At the r2SCAN + T-matrix and Boltzmann transport level, a Fe interstitial (Fe_i) in magnesium monoxide (MgO) (1 × 10^20 defects per cm^3, each with charge +2 and 4 unpaired electrons, no phonon scattering by free carriers) (remark: this method missed its lab check on dopants that give free carriers; the defect's scattering is probably a little low; leaves out scattering by the defect's spin or reorientation; rough, as an atom is too loosely held to be harmonic) shows a lattice thermal conductivity κ_L at 200 K of 39.6 W/m-K, a lattice thermal conductivity κ_L at 400 K of 25.2 W/m-K and a lattice thermal conductivity κ_L at 600 K of 18.0 W/m-K.

According to PBEsol + Landauer transport, the bcc W(110) / one sheet of 2H-MoS2 / bcc W(110) junction (from the bottom layer upward, supercells of 6:5:6 surface cells, maximum applied strain 1.2%, layer-to-layer rotations of 19° then 19° in the close-packed rows, zigzag rows for the sheet) (remark: the same calculation in r2SCAN missed its lab check on sharp joins of pure metals; an idealized interface) has a resistance-area product of 3.03 fΩ m², a mean electron reflectance of 72.8 % and a Landauer conductance divided by cross-sectional area of 0.2406 ×10¹⁵ S/m².

At the r2SCAN+rVV10 level, amorphous Al2O3 with 0.9 HCl nm⁻² adsorbed on the clean surface (periodic surface cell, 1.11 nm² in area) (remark: a rebuilt layer, which a real surface needn't reach; one patch of a glass that a learned potential made) shows a mean Bader charge of added Cl bonded to 1 Al of -0.85 e and a mean Cl-Al bond length for added chlorine bonded to 1 Al of 2.103 Å.

At the RPBE on rescaled rev-vdW-DF2 geometries level, O adsorbed on Rh(111) (O areal density 1.8 nm⁻², minimum-energy site) (remark: the same calculation in rev-vdW-DF2 missed its lab check on pure metals) shows an O adsorption energy E_ads referenced to gas-phase H2O minus H2 (negative values are exothermic) of 0.54 eV.

According to DFT-LDA, Pca2₁ Hf0.5Zr0.5O2 with 6.25% Gd on cation sites, compensated by vacancies on 1.56% of O sites (film orientation (001), biaxial strain +3%, one Hf15Zr15Gd2O63 SQS, switching path: uniform, via Pbcm, oxygen through the cation planes) (remark: not checked against measurements) has a ferroelectric switching barrier of 138.6 meV per formula unit, an energy offset of the reversed-polarization state from the starting state, without dopant migration of 4.9 meV per formula unit and a switched charge density along c divided by two (P_s) of 68.5 μC/cm².

According to r2SCAN-D4//ωB97X-D3(BJ), the gas-phase dissociative ionization e⁻ + AsH(vinyl) → As(vinyl) + H⁺ + 2 e⁻ (remark: not checked against measurements) has an E_th (thermochemical, 0 K) of 16.51 eV.

At the hybrid DFT (HSE06) level, a H interstitial adjacent to a F atom occupying an O lattice site (H_i–F_O) in cubic yttrium sesquioxide (ground-state structure at each charge state q) (remark: not checked against measurements) shows a relaxation volume ΔV_rel of the -1 charge state, Fermi energy at the valence band edge of 6.3 Å³ and an Ω_rel for q = -1 with E_F at the conduction-band minimum of 1.7 Å³.

At the RPBE on rescaled PBEsol geometries level, the (5 4 -1) facet of molybdenum (Mo) in Im-3m (unreconstructed (110) vicinal) (remark: not checked against measurements) shows a γ_surf of 2.79 J/m2.

According to rev-vdW-DF2, the reaction cyclo[CH2CH2CH2CHCH2CH2CHCH]* → cod* + H* on Al/Ir-terminated IrAl(110) (cod: 1,5-cyclooctadiene) (remark: not checked against measurements) has a Δ_rE for separately adsorbed species of -0.58 eV.

According to ωB97X-D3(BJ), the bimolecular gas-phase exchange ZrF4 + BH3 → ZrHF3 + BH2F has a Zr-H bond length in the first product (bond formed by the reaction) of 1.85 Å, a first-product Mayer bond order for the newly created Zr–H bond of 0.97, a Hirshfeld charge q(Zr) in the first product of 0.95 e, a length of the newly formed B–F bond in the second product of 1.32 Å, a B-F Mayer BO (bond formed, product 2) of 1.21 and a net charge on B in the second product from Hirshfeld population analysis of 0.26 e.

According to r2SCAN with HSE06 band edges, a Ga atom occupying a Si lattice site (Ga_Si) in silicon carbodiimide nitride (Si2CN4) in Aea2 (chemical potentials referenced to the elemental phases) (remark: not checked against measurements) has a defect formation energy E^f for a mid-gap Fermi level of 1.98 eV and a q minimizing the formation energy E_f(q) at E_F = E_g/2 above the VBM of -1 e.

According to r2SCAN+rVV10, the reaction Ge-O + H2O → Ge-OH + H-O of one molecule with one Ge-O bond in amorphous GeO2 (at one 1.75 Å bond picked for a low transition state, with the attacked Ge bonded to 4 O, and the leaving O to 2 Ge at an angle of 126° to the bond, in the product) (remark: a learned potential made the glass) has a QTAIM charge of the attacked Ge center of 2.53 e, a Bader charge q(O) of the leaving atom of -1.22 e, a QTAIM charge of the molecule's O atom of -1.25 e and a partial charge (Bader) on the transferred H of 0.63 e.

According to DFT (r2SCAN), an O atom (bonded to 2 In and 2 Ga at 1.87 to 2.50 Å) in a-In–Ga–Zn–O with cation ratio In:Ga:Zn = 1:1:2 (quenched structure 1, no defects) (remark: such values missed their lab check; a learned potential made the glass) has an oxygen-17 quadrupolar coupling C_Q of 4.17 MHz and a η (EFG) of 0.60.

At the rev-vdW-DF2 level, Ga in place of one Si atom 2.5 Å below the Si-terminated tetragonal WSi2(112) surface (remark: this method missed its lab check on pure metals) shows a substitutional impurity formation energy (μ_Ga set by gaseous GaH3 minus 3/2 H2, μ_Si by bulk solid Si) of -0.78 eV and an energy change on moving the impurity to this site from an equivalent site 4.4 Å below the surface of 0.07 eV.

At the r2SCAN+rVV10 level, (1-ethyl-1,4-cyclohexadiene)(ethylbenzene)ruthenium adsorbed on a full inhibitor layer of acetic acid (bound by AcOH + OH* → C2H3O2* + H2O; 3.4 per nm²) on non-crystalline SiO2 with 4.1 surface OH groups per square nanometer (1.45 nm² of surface per supercell) (remark: not checked against measurements; one patch of a glass that a learned potential made; the slab has a lower form) shows an adsorption energy of the intact molecule, negative when bound of -0.82 eV.

At the PBE0-D3(BJ) level, the gas-phase reaction SeCl(OMe) → SeCl + OMe (remark: not checked against measurements) shows a BDE at 298 K of 215.5 kJ/mol and a reaction entropy change at 298 K, 1 bar of 146 J/(mol K).

At the harmonic transition-state theory on optB88-vdW//rev-vdW-DF2 level, the bond-breaking step that turns adsorbed Al(CH3)3I into adsorbed Al(CH3)3 plus iodine adatom on Al/Sc-terminated Al3Sc(111) (remark: the same calculation in rev-vdW-DF2 missed its lab check on barriers; an adsorbate has partly split) shows a log10 of the rate constant of the forward reaction in s⁻¹ at 200 °C of 11.0, a log10 of the rate constant of the forward reaction in s⁻¹ at 300 °C of 11.2 and a log10 of the rate constant of the forward reaction in s⁻¹ at 400 °C of 11.3.

According to r2SCAN+rVV10, Ca-Ti co-doped wurtzite AlN with 16.7% Ca and 16.7% Ti on the cation sites (fully relaxed, one Al32Ca8Ti8N48 SQS, uniform switching through the layered hexagonal (P6_3/mmc) structure) (remark: this method missed its lab check; real films switch at far lower fields) has an intrinsic E_c from the steepest slope of the path (forward) of 22.8 MV/cm and a backward-switching intrinsic E_c, from the steepest gradient of the energy–polarization path of 20.3 MV/cm.

At the HSE06 ΔSCF on r2SCAN geometries level, a N vacancy adjacent to a B atom occupying a Ga lattice site (V_N–B_Ga) in gallium mononitride (GaN) (charge +1, atom: Ga with 3 N at 1.95 to 1.96 Å, 1.8 Å from the defect) (remark: such values missed their lab check, which had only other elements) shows a Ga 2p core-electron binding energy shift (ΔCEBE) relative to the pristine lattice of 0.44 eV.

At the r2SCAN on HSE06 geometries level, a C vacancy adjacent to a P atom occupying a C lattice site (V_C–P_C) in 4H-carborundum (4H polytype, charge 0, spin 1/2, on the hexagonal site of C and the quasi-cubic site of C, about Cs symmetry, nucleus: Si with 2 C at 1.95 Å, 1 P at 2.26 Å and 1 Si at 2.37 Å, 2.83 Å from the atom with the most spin) (remark: this charge is never the stable one) shows a ∫(ρ↑ − ρ↓) dV over the atom's Voronoi cell of 0.115 electrons.

According to RPBE ΔSCF on r2SCAN+rVV10 geometries, a surface W atom (bonded to H and 10 W; level with the adsorbate-free surface's top heavy atom; one of 2 alike) beside reacted MeSH (split into CH3S (on W) and H (on W)) on clean W(110) (θ = 0.88 nm⁻²) (remark: its lab check passed, but had no case like this; other products may be lower) has a BE(W 4f7/2) relative to the Fermi edge with single-line experimental calibration of 31.20 eV and a ΔE_B(W 4f7/2) relative to the substrate line of -0.19 eV.

According to r2SCAN + T-matrix and Boltzmann transport, a substitutional Bi dopant (Bi_Si) in elemental silicon (Si) (defects of charge +1 at 1 × 10²⁰ cm⁻³, no scattering by free electrons or holes) (remark: this method missed its lab check on dopants that give free carriers) has a defect contribution to the mean phonon scattering rate at 1 THz of 1.8 ns⁻¹, a defect contribution to the mean phonon scattering rate at 1.5 THz of 24 ns⁻¹, a defect contribution to the mean phonon scattering rate at 2 THz of 760 ns⁻¹, a defect contribution to the mean phonon scattering rate at 3 THz of 59 ns⁻¹, a defect contribution to the mean phonon scattering rate at 4 THz of 72 ns⁻¹ and a defect contribution to the mean phonon scattering rate at 6 THz of 85 ns⁻¹.

According to ωB97M-V/SMD//B3LYP-D4 with no outer waters and a literature proton hydration energy, the ligand exchange [TaO(OH)3(H2O)2] + HSO4⁻ + H⁺ → [Ta(SO4)(OH)3(H2O)2] + H2O in water (ligand, in any protonation state: sulfate) (remark: not checked against measurements, and ωB97M-V/SMD's mean absolute error on binding constants is 8.1 log units) has a log10 equilibrium constant (25 °C) of 5.7 and a standard molar Gibbs energy of reaction at 25 °C of -32.7 kJ/mol.

At the hybrid DFT (HSE06) level, Pca2₁ ZrO2 with 9.38% Co on cation sites, compensated by vacancies on 4.69% of O sites (cell and ions relaxed to zero stress, single Zr29Co3O61 SQS cell) shows a tr(ε^S)/3 (static, relative) of 23.3, a long-axis (a) static dielectric constant, strain-clamped of 21.0, an ε_22^S (static) of 23.7 and a static k value along the polar c axis at fixed strain of 25.1.

At the r2SCAN-D4//ωB97X-D3(BJ) level, the gas-phase dissociation Bi(OMe)2 → Bi(OMe) + OCH3 (remark: not checked against measurements) shows a bond dissociation energy at 0 K of 2.07 eV.

According to PBEsol + defect scattering theory, a Zr-on-Al antisite defect (Zr_Al) in zirconium trialuminide (Al3Zr) in I4/mmm (Al sublattice 4d, Strukturbericht D0_23) (remark: not checked against measurements) has an isotropic average of the dilute-limit defect resistivity per at.% of 45.1 μΩ cm per at.%.

At the PBEsol on r2SCAN+rVV10 geometries level, TiO2 in its rutile form ((101) film clamped to the lattice of SnO2, space group Pc, the ideal rutile cell's axes) (remark: not checked against measurements) shows an a-axis Born effective charge averaged over the Ti atoms of 5.40 e, a mean Ti BEC along b of 5.48 e, a mean cc component of the Born effective charge tensor of Ti of 7.19 e, an a-axis Born effective charge averaged over the O atoms of -2.70 e, a mean O BEC along b of -2.74 e and a mean cc component of the Born effective charge tensor of O of -3.59 e.

At the PBEsol + Boltzmann transport with a constant mean free path level, Al13Ba7 in P-3m1 (cell and coordinates from the r²SCAN meta-GGA) (remark: not checked against measurements) shows an orbital contribution to the transverse MR ratio (3-axis avg., B·λ = 100 T·nm) of 2.9 %, an orbital contribution to the transverse MR ratio (3-axis avg., B·λ = 1000 T·nm) of 88 %, a relative resistivity change from orbital motion in a longitudinal magnetic field, averaged over three axes at Bℓ = 100 T nm of 0.94 % and a relative resistivity change from orbital motion in a longitudinal magnetic field, averaged over three axes at Bℓ = 1000 T nm of 11 %.

At the scalar-relativistic PBE0 level, an isolated system of one neutral palladium atom and one neutral tantalum atom (zero of energy at infinitely separated atoms, lowest electronic state obtained) (remark: not checked against measurements; lacks spin-orbit coupling, which matters here) shows an interaction potential at an internuclear distance of 1.1 Å of 140.3 eV, an interaction potential at an internuclear distance of 1.2 Å of 85.86 eV, an interaction potential at an internuclear distance of 1.3 Å of 51.92 eV, an interaction potential at an internuclear distance of 1.4 Å of 30.74 eV, an interaction potential at an internuclear distance of 1.5 Å of 17.54 eV and an interaction potential at an internuclear distance of 1.6 Å of 9.345 eV.

At the r2SCAN+rVV10 level, the reaction AsH3(g) → AsH2* + H* (dissociative adsorption) at the two atoms of one dimer (bare Si and bare Si) on clean Si0.75Ge0.25(001)-2×1 (2.41 nm² cell) (remark: not checked against measurements; one random arrangement of the alloy) shows a ΔE_ads before reaction (negative if bound) of -0.99 eV and a ΔE_rxn from the separated reactants to the product of -2.47 eV.

According to r2SCAN+rVV10, bare GaAs(110) (remark: a thin slab's edges, which may be those of its other face) has a valence band maximum relative to the vacuum level of -5.17 eV and a conduction band minimum relative to the vacuum level of -4.16 eV.

According to rev-vdW-DF2//r2SCAN+rVV10, the reaction HfBr2* + 2 F* → Hf vacancy + HfF2Br2(g) at a top Hf atom (originally bonded to already come out onto the surface, 6.3 Å from its site, and has 6 F) on fluorinated monoclinic HfO2(-111), with 18.3 F per nm² (in a rebuilt form of the surface, 1.31 nm² cell) (remark: not checked against measurements; the surface has many rebuilt forms, and lower ones may exist; the surface is metastable, as it has a lower form) has an energy to desorb the etch product of 2.39 eV.